Calculated properties

According to LC-ωPBE-D3(BJ)/SMD//B3LYP-D4, aqueous Si-O scission with H$_3$PO$_4$ as the etching species (Si(OSiH$_3$)F$_2$-OSiH$_3$ cluster for SiO$_2$) (4 further explicit waters, etchant at 1 mol/L, associative path) (remark: this method missed its lab check) has a Gibbs free energy of association of the separated reactants into the reactant complex at 25 °C of 29.0 kJ mol⁻¹, a free energy of the Si–O bond-forming transition state TS1 relative to the isolated reactants at 25 °C of 48.3 kJ mol⁻¹, a Gibbs free energy of the first intermediate (adduct) relative to the separated reactants at 25 °C of 28.7 kJ mol⁻¹, a relative Gibbs energy of the adduct INT2 (25 °C, separated reactants as zero) of 42.7 kJ mol⁻¹, a TS3 free energy vs. free reactants (Si-O bond rupture, 25 °C) of 55.5 kJ mol⁻¹ and a Gibbs energy ΔG of the post-reactive complex relative to the reactants at infinite separation (25 °C) of 45.0 kJ mol⁻¹.
According to DLPNO-CCSD(T)/CBS//B3LYP-D4 plus ωB97M-V/SMD solvation, the aqueous cleavage of the Si-Si bond of SiF3-SiH2BH3⁻ (a cluster model of boron-doped silicon) by water (3 further explicit waters, in pure water, associative path) (remark: this method missed its lab check) has a Gibbs free energy of association of the separated reactants into the reactant complex at 25 °C of 24.9 kJ mol⁻¹, a Gibbs free energy of the first transition state (Si-O bond formation and 2 H transfers) relative to the separated reactants at 25 °C of 77.5 kJ mol⁻¹, a G$_{rel}$ of the intermediate (adduct, 25 °C, separated reactants as reference) of 56.1 kJ mol⁻¹, a G$_{TS2}$ − ΣG(isolated reactants) at 25 °C (cleavage of the Si–Si bond and transfer of H) of 155.8 kJ mol⁻¹ and a Gibbs energy ΔG of the post-reactive complex relative to the reactants at infinite separation (25 °C) of -74.5 kJ mol⁻¹.
At the r²SCAN-D4/SMD//B3LYP-D4 level, the aqueous cleavage of the Ge-O bond of Ge(GeH3)2(OH)-OGeH3 (a cluster model of germanium's native oxide) by HF with H3O⁺ (3 further explicit waters, etchant at 1 mol/L, its parts already together, direct path with no adduct) (remark: this method missed its lab check) shows a Gibbs free energy of association of the separated reactants into the reactant complex at 25 °C of 6.3 kJ mol⁻¹, a Gibbs energy at 25 °C of the activated complex (formation of Ge–F, rupture of Ge–O, 3 hydrogen transfers) taking the separated reactants as zero of 23.2 kJ mol⁻¹ and a Gibbs energy ΔG of the post-reactive complex relative to the reactants at infinite separation (25 °C) of 0.8 kJ mol⁻¹.
According to LC-ωPBE-D3(BJ)/SMD//B3LYP-D4, the aqueous oxidation of the Si-Ge bond of Si(GeH3)(OH)F-GeH3 (a cluster model of SiGe) by HO2⁻ (3 further explicit waters, etchant at 1 mol/L, multistep oxidation) (remark: this method missed its lab check) has a Gibbs free energy of association of the separated reactants into the reactant complex at 25 °C of -24.0 kJ mol⁻¹, a Gibbs free energy of the first transition state (Si-O bond formation and 2 H transfers) relative to the separated reactants at 25 °C of 18.6 kJ mol⁻¹, a Gibbs free energy of the first intermediate (adduct) relative to the separated reactants at 25 °C of -17.3 kJ mol⁻¹, a free energy of the second transition state (Si–Ge bond breaking) relative to the isolated reactants at 25 °C of 3.2 kJ mol⁻¹, a ΔG of the second intermediate vs. separated reactants (bond broken, new group bound to the center, 25 °C) of -13.3 kJ mol⁻¹ and a Gibbs energy of the third transition state relative to the separated reactants (Ge-O forms, O-O breaks and H transfer, 25 °C) of 46.0 kJ/mol.
According to PBE0-D3(BJ)/SMD//B3LYP-D4, aqueous Cd-Te scission with HCl as the etching species (Cd(OH)(H$_2$O)$_2$-TeH cluster for CdTe) (3 further explicit waters, etchant at 1 mol/L, its parts already together, a path on which the metal first binds the new group) (remark: this method missed its lab check; a structure keeps a stray imaginary mode; includes the metal's uptake of water; the metal may hold too few waters) has a Gibbs free energy of association of the separated reactants into the reactant complex at 25 °C of -68.9 kJ mol⁻¹, a free energy of the Cd–Cl bond-forming transition state TS1 relative to the isolated reactants at 25 °C of -56.8 kJ mol⁻¹, a G(intermediate) − G(separated reactants) at 25 °C (bond intact, new non-aqua ligand on the metal) of -90.4 kJ mol⁻¹, a free energy of the second transition state (Cd–Te bond breaking) relative to the isolated reactants at 25 °C of -24.4 kJ mol⁻¹ and a Gibbs energy ΔG of the post-reactive complex relative to the reactants at infinite separation (25 °C) of -32.4 kJ mol⁻¹.
According to ωB97M-V/SMD//B3LYP-D4, attack by two HF(aq) on the SiN_x model cluster Si(OH)F$_2$-NHSiH$_3$ with rupture of the Si–N bond (3 further explicit waters, etchant at 1 mol/L, its parts already together, associative path) (remark: this method missed its lab check) has a Gibbs free energy of association of the separated reactants into the reactant complex at 25 °C of 29.1 kJ mol⁻¹, a Gibbs free energy difference ΔG at 25 °C of transition state 1 (Si-F formation accompanied by H transfer) with respect to the sum of the isolated reactants of 39.0 kJ mol⁻¹, a Gibbs free energy of the first intermediate (adduct) relative to the separated reactants at 25 °C of 13.9 kJ mol⁻¹, a ΔG of TS2 vs. separated reactants (H transfer, 25 °C) of 14.7 kJ mol⁻¹, a relative Gibbs energy of the adduct INT2 (25 °C, separated reactants as zero) of -12.9 kJ mol⁻¹ and a Gibbs energy ΔG of the post-reactive complex relative to the reactants at infinite separation (25 °C) of -67.2 kJ mol⁻¹.
At the ωB97M-V/C-PCM//B3LYP-D4 level, oxidation in aqueous solution of the Si-Si bond in SiH-Si at a corner atom of a ten-silicon-atom cage capped with H, mimicking a (111) face, by H$_2$O$_2$ together with NH$_3$ (3 further explicit waters, etchant at 1 mol/L, its parts already together, multistep oxidation) (remark: this method missed its lab check) shows a Gibbs free energy of association of the separated reactants into the reactant complex at 25 °C of 34.1 kJ mol⁻¹, a free energy of the Si–O bond-forming transition state TS1 relative to the isolated reactants at 25 °C of 69.4 kJ mol⁻¹, a G$_{rel}$ (intermediate, scissile bond intact, 25 °C, zero at separated reactants) of 50.4 kJ mol⁻¹, a relative Gibbs energy of TS2 at 25 °C (forming Si–O, breaking Si–Si and O–O, separated reactants = 0) of 80.5 kJ mol⁻¹ and a Gibbs energy ΔG of the post-reactive complex relative to the reactants at infinite separation (25 °C) of -423.6 kJ mol⁻¹.
At the PBE0-D3(BJ)/SMD//B3LYP-D4 level, the aqueous cleavage of the Ge-O bond of Ge(GeH3)(OH)2-OGeH3 (a cluster model of germanium's native oxide) by H2O2 (keeping its O-O bond) (3 further explicit waters, etchant at 1 mol/L, associative path) (remark: this method missed its lab check) shows a Gibbs free energy of association of the separated reactants into the reactant complex at 25 °C of 14.6 kJ mol⁻¹, a Gibbs free energy of the first intermediate (adduct) relative to the separated reactants at 25 °C of 76.1 kJ mol⁻¹, a relative Gibbs energy of the adduct INT2 (25 °C, separated reactants as zero) of 52.1 kJ mol⁻¹ and a Gibbs energy ΔG of the post-reactive complex relative to the reactants at infinite separation (25 °C) of 28.7 kJ mol⁻¹.
At the PBE0-D3(BJ)/SMD//B3LYP-D4 level, Si-Si bond cleavage in Si(OH)$_3$-SiF$_3$ (a cluster model of silicon) by HF in aqueous solution (3 further explicit waters, etchant at 1 mol/L, associative path) (remark: this method missed its lab check) shows a Gibbs free energy of association of the separated reactants into the reactant complex at 25 °C of 10.3 kJ mol⁻¹, a Gibbs free energy of the first transition state (Si-F bond formation and 2 H transfers) relative to the separated reactants at 25 °C of 36.3 kJ mol⁻¹, a Gibbs free energy of the first intermediate (adduct) relative to the separated reactants at 25 °C of 14.7 kJ mol⁻¹, a ΔG‡ of TS2 (Si–Si scission, 25 °C) measured from the separated reactants of 43.6 kJ mol⁻¹, a ΔG of the second intermediate vs. separated reactants (bond broken, new group bound to the center, 25 °C) of 10.3 kJ mol⁻¹ and a Gibbs energy ΔG of the post-reactive complex relative to the reactants at infinite separation (25 °C) of -101.2 kJ mol⁻¹.
At the ωB97M-V/C-PCM//B3LYP-D4 level, aqueous Ga-P scission with H$_3$PO$_4$ as the etching species (Ga(OH)$_2$(H$_2$O)-PH$_2$ cluster for GaP) (no further explicit waters, etchant at 1 mol/L, a path on which the metal first binds the new group) (remark: this method missed its lab check; includes the metal's uptake of water; the metal may hold too few waters) shows a Gibbs free energy of association of the separated reactants into the reactant complex at 25 °C of -29.4 kJ mol⁻¹, a Gibbs free energy difference ΔG at 25 °C of transition state 1 (Ga-O formation accompanied by H transfer) with respect to the sum of the isolated reactants of -30.6 kJ mol⁻¹, a Gibbs free energy at 25 °C of intermediate Int1 (after the metal binds a new ligand other than water, before bond cleavage) referenced to the infinitely separated reactants of -44.1 kJ mol⁻¹, a Gibbs free energy of TS2 (3 H transfers) relative to the separated reactants at 25 °C of 11.9 kJ mol⁻¹, a Gibbs free energy of the second intermediate (bond intact, new non-water ligand on the metal) relative to the separated reactants at 25 °C of -29.0 kJ mol⁻¹ and a Gibbs energy ΔG of the post-reactive complex relative to the reactants at infinite separation (25 °C) of -28.0 kJ mol⁻¹.
According to PBE0-D3(BJ)/SMD//B3LYP-D4, wet-chemical oxidation by aqueous ClO⁻ of the Ge-H bond in GeH$_3$-H (3 further explicit waters, etchant at 1 mol/L, one-step oxidation) (remark: this method missed its lab check) has a Gibbs free energy of association of the separated reactants into the reactant complex at 25 °C of 26.0 kJ mol⁻¹, a Gibbs energy of the transition state relative to the separated reactants (Ge-O forms, H-O forms, Ge-H breaks and O-Cl breaks, 25 °C) of 107.4 kJ/mol and a Gibbs energy ΔG of the post-reactive complex relative to the reactants at infinite separation (25 °C) of -314.8 kJ mol⁻¹.
According to r²SCAN-D4/SMD//B3LYP-D4, the aqueous cleavage of the Si-N bond of Si(OH)3-N(SiH3)2 (a cluster model of silicon nitride) by H3PO4 (3 further explicit waters, etchant at 1 mol/L, associative path) (remark: this method missed its lab check) has a Gibbs free energy of association of the separated reactants into the reactant complex at 25 °C of 7.9 kJ mol⁻¹.
According to r²SCAN-D4/SMD//B3LYP-D4, the aqueous cleavage of the Si-B bond of SiH2(OH)-BH3⁻ (a cluster model of boron-doped silicon) by acid hydrolysis with H3O⁺ (3 further explicit waters, etchant at 1 mol/L, direct path with no adduct) (remark: this method missed its lab check; probably too high, as the hydronium must stay beside the bond) has a Gibbs free energy of association of the separated reactants into the reactant complex at 25 °C of 11.0 kJ mol⁻¹, a Gibbs free energy of the first transition state (H transfer) relative to the separated reactants at 25 °C of 59.5 kJ mol⁻¹, a G$_{rel}$ (intermediate, scissile bond intact, 25 °C, zero at separated reactants) of -1.2 kJ mol⁻¹, a ΔG‡_TS2 vs. infinitely separated reactants, Si-O formation with Si-B scission, 25 °C of 13.9 kJ mol⁻¹ and a Gibbs energy ΔG of the post-reactive complex relative to the reactants at infinite separation (25 °C) of -68.5 kJ mol⁻¹.
According to ωB97M-V/C-PCM//B3LYP-D4, the aqueous cleavage of the Si-N bond of Si(NH2)3-NH2 (a cluster model of silicon nitride) by HF (no further explicit waters, etchant at 1 mol/L, associative path) (remark: this method missed its lab check) has a Gibbs free energy of association of the separated reactants into the reactant complex at 25 °C of -17.1 kJ mol⁻¹, a Gibbs free energy difference ΔG at 25 °C of transition state 1 (Si-F formation accompanied by H transfer) with respect to the sum of the isolated reactants of 17.9 kJ mol⁻¹, a G$_{rel}$ of the intermediate (adduct, 25 °C, separated reactants as reference) of -61.9 kJ mol⁻¹, a free energy of the second transition state (Si–N bond breaking) relative to the isolated reactants at 25 °C of -53.0 kJ mol⁻¹ and a Gibbs energy ΔG of the post-reactive complex relative to the reactants at infinite separation (25 °C) of -77.0 kJ mol⁻¹.
At the DLPNO-CCSD(T)/CBS//B3LYP-D4 plus ωB97M-V/SMD solvation level, F⁻-mediated splitting of Si(OH)$_2$F-OSi(OH)$_3$ (SiO$_2$ model cluster) at its Si–O bond under aqueous conditions (2 further explicit waters, etchant at 1 mol/L, associative path) (remark: this method missed its lab check) shows a Gibbs free energy of association of the separated reactants into the reactant complex at 25 °C of -17.9 kJ mol⁻¹, a free energy of the Si–F bond-forming transition state TS1 relative to the isolated reactants at 25 °C of -1.4 kJ mol⁻¹, a G$_{rel}$ of the intermediate (adduct, 25 °C, separated reactants as reference) of -25.1 kJ mol⁻¹, a free energy of the second transition state (Si–O bond breaking) relative to the isolated reactants at 25 °C of 36.4 kJ mol⁻¹ and a Gibbs energy ΔG of the post-reactive complex relative to the reactants at infinite separation (25 °C) of -18.5 kJ mol⁻¹.
According to ωB97M-V/SMD//B3LYP-D4, H$_2$F$_3$⁻ attack in water that cleaves the Si–O bond of Si(OH)$_3$-OGe(OH)$_3$ (a molecular model of SiGe oxide) (3 further explicit waters, etchant at 1 mol/L, associative path) (remark: this method missed its lab check) has a Gibbs free energy of association of the separated reactants into the reactant complex at 25 °C of -1.2 kJ mol⁻¹, a free energy of the Si–F bond-forming transition state TS1 relative to the isolated reactants at 25 °C of 37.6 kJ mol⁻¹, a Gibbs free energy of the first intermediate (adduct) relative to the separated reactants at 25 °C of 19.2 kJ mol⁻¹, a relative Gibbs energy of the adduct INT2 (25 °C, separated reactants as zero) of 14.3 kJ mol⁻¹ and a Gibbs energy ΔG of the post-reactive complex relative to the reactants at infinite separation (25 °C) of -11.0 kJ mol⁻¹.
According to ωB97M-V/C-PCM//B3LYP-D4, the aqueous cleavage of the Ge-Ge bond of GeH(GeH3)2-GeH3 (a cluster model of germanium) by water (helped by NH3) (3 further explicit waters, etchant at 1 mol/L, direct path with no adduct) (remark: this method missed its lab check) has a Gibbs free energy of association of the separated reactants into the reactant complex at 25 °C of 46.8 kJ mol⁻¹, a relative Gibbs energy ΔG of the intermediate (bond cleaved, incoming group bound to the central atom, 25 °C, separated reactants as zero) of 128.2 kJ mol⁻¹, a ΔG of TS2 vs. separated reactants (H transfer, 25 °C) of 150.0 kJ mol⁻¹ and a Gibbs energy ΔG of the post-reactive complex relative to the reactants at infinite separation (25 °C) of 60.3 kJ mol⁻¹.
At the r²SCAN-D4/SMD//B3LYP-D4 level, the aqueous cleavage of the Ge-Ge bond of GeH2(GeH3)-GeH3 (a cluster model of germanium) by F⁻ (no further explicit waters, etchant at 1 mol/L, direct path with no adduct) (remark: this method missed its lab check; with so few waters the separated reactants lie too high, so the etchant seems too reactive) shows a Gibbs free energy of association of the separated reactants into the reactant complex at 25 °C of 14.7 kJ mol⁻¹ and a Gibbs energy ΔG of the post-reactive complex relative to the reactants at infinite separation (25 °C) of 49.0 kJ mol⁻¹.
According to ωB97M-V/C-PCM//B3LYP-D4, the aqueous oxidation of the Ge-Ge bond of Ge(OGeH3)3-GeH3 (a cluster model of germanium under its native oxide) by HO2⁻ (3 further explicit waters, etchant at 1 mol/L, multistep oxidation) (remark: this method missed its lab check) has a Gibbs free energy of association of the separated reactants into the reactant complex at 25 °C of 24.0 kJ mol⁻¹, a free energy of the Ge–O bond-forming transition state TS1 relative to the isolated reactants at 25 °C of 19.7 kJ mol⁻¹, a G$_{rel}$ of the intermediate (adduct, 25 °C, separated reactants as reference) of -6.4 kJ mol⁻¹ and a Gibbs energy ΔG of the post-reactive complex relative to the reactants at infinite separation (25 °C) of -362.8 kJ mol⁻¹.
According to ωB97M-V/C-PCM//B3LYP-D4, splitting of Si(CH$_3$)(OH)$_2$–OSi(OH)$_3$ (a cluster mimicking low-k organosilica) at the Si–O bond by H$_2$F$_3$⁻ under aqueous conditions (3 further explicit waters, etchant at 1 mol/L, associative path) (remark: this method missed its lab check) has a Gibbs free energy of association of the separated reactants into the reactant complex at 25 °C of 1.9 kJ mol⁻¹, a Gibbs free energy of the first transition state (Si-F bond formation and 2 H transfers) relative to the separated reactants at 25 °C of 68.1 kJ mol⁻¹, a Gibbs free energy of the first intermediate (adduct) relative to the separated reactants at 25 °C of 65.2 kJ mol⁻¹, a relative Gibbs energy of the adduct INT2 (25 °C, separated reactants as zero) of 48.8 kJ mol⁻¹, a TS3 free energy vs. free reactants (Si-O bond rupture, 25 °C) of 53.3 kJ mol⁻¹ and a Gibbs energy ΔG of the post-reactive complex relative to the reactants at infinite separation (25 °C) of -0.4 kJ mol⁻¹.
According to LC-ωPBE-D3(BJ)/SMD//B3LYP-D4, the aqueous cleavage of the Si-N bond of SiF3-N(CH3)2 (a cluster model of SiCN) by H3PO4 (3 further explicit waters, etchant at 1 mol/L, associative path) (remark: this method missed its lab check) has a Gibbs free energy of association of the separated reactants into the reactant complex at 25 °C of 31.2 kJ mol⁻¹, a Gibbs free energy of the first transition state (Si-O bond formation and 4 H transfers) relative to the separated reactants at 25 °C of 36.8 kJ mol⁻¹, a Gibbs free energy of the first intermediate (adduct) relative to the separated reactants at 25 °C of -53.2 kJ mol⁻¹, a relative free energy of TS2 at 25 °C (Si-O bond formation, separated reactants taken as zero) of -27.2 kJ mol⁻¹, a relative Gibbs energy of the adduct INT2 (25 °C, separated reactants as zero) of -66.4 kJ mol⁻¹ and a Gibbs energy of the third reaction intermediate (adduct) minus the summed Gibbs energies of the individual reactants at 25 °C of -62.5 kJ mol⁻¹.
At the PBE0-D3(BJ)/SMD//B3LYP-D4 level, the aqueous cleavage of the Si-O bond of Si(NH2)3-OSiH3 (a cluster model of silicon oxynitride) by HO2⁻ (keeping its O-O bond) (3 further explicit waters, etchant at 1 mol/L, associative path) (remark: this method missed its lab check) shows a Gibbs free energy of association of the separated reactants into the reactant complex at 25 °C of 11.1 kJ mol⁻¹, a Gibbs free energy difference ΔG at 25 °C of transition state 1 (Si-O formation accompanied by H transfer) with respect to the sum of the isolated reactants of 52.9 kJ mol⁻¹, a Gibbs free energy of the first intermediate (adduct) relative to the separated reactants at 25 °C of 11.2 kJ mol⁻¹, a ΔG of TS2 vs. separated reactants (H transfer, 25 °C) of 16.3 kJ mol⁻¹, a relative Gibbs energy of the adduct INT2 (25 °C, separated reactants as zero) of -13.6 kJ mol⁻¹ and a TS3 free energy referenced to the free reactants (Si-O bond making, 25 °C) of 54.1 kJ mol⁻¹.
At the PBE0-D3(BJ)/SMD//B3LYP-D4 level, the aqueous oxidation of the Si-Si bond of Si(OH)3-SiH2CH3 (a cluster model of carbon-doped silicon) by H2O2 (3 further explicit waters, etchant at 1 mol/L, multistep oxidation) (remark: this method missed its lab check) shows a Gibbs free energy of association of the separated reactants into the reactant complex at 25 °C of 18.8 kJ mol⁻¹, a Gibbs free energy of the first transition state (Si-O bond formation and 3 H transfers) relative to the separated reactants at 25 °C of 83.1 kJ mol⁻¹, a G$_{rel}$ of the intermediate (adduct, 25 °C, separated reactants as reference) of 61.6 kJ mol⁻¹, a Gibbs free energy change from the separate reactants to transition state 2 (Si–O bond formation, Si–Si and O–O bond rupture, H transfer) at 25 °C of 91.0 kJ mol⁻¹ and a Gibbs energy ΔG of the post-reactive complex relative to the reactants at infinite separation (25 °C) of -528.0 kJ mol⁻¹.
At the PBE0-D3(BJ)/SMD//B3LYP-D4 level, the aqueous cleavage of the Si-O bond of SiH(CH3)2-OSiH3 (a cluster model of a silylated oxide or low-k film) by HF with H3O⁺ (3 further explicit waters, etchant at 1 mol/L, its parts already together, direct path with no adduct) (remark: this method missed its lab check) shows a Gibbs free energy of association of the separated reactants into the reactant complex at 25 °C of 27.1 kJ mol⁻¹, a Gibbs energy at 25 °C of the activated complex (formation of Si–F, rupture of Si–O, 2 hydrogen transfers) taking the separated reactants as zero of 74.5 kJ mol⁻¹ and a Gibbs energy ΔG of the post-reactive complex relative to the reactants at infinite separation (25 °C) of 16.0 kJ mol⁻¹.